Computed values

Ba6Ni5O15 [R32], neutral nickel vacancy (site 2 of 3), 26-atom cell, from the pure elements; r2SCAN; formation energy: 4.20 eV
TiPd4Al3 [R-3m], aluminum-site zinc (site 1 of 2), 1 in 12; PBEsol; density of states within about 0.4 eV of the Fermi level: 0.537 states/eV per atom
rhombohedral Ni3C, carbon-site chlorine, 12.5% Cl; PBEsol+DMFT; largest lasting moment of a d shell in the paramagnet: 0.080 μB; largest instantaneous moment of a d shell: 1.054 μB
ThNiSi (110) surface [I4_1md], 4.3 Å film; HSE06; computed band gap: 0.18 eV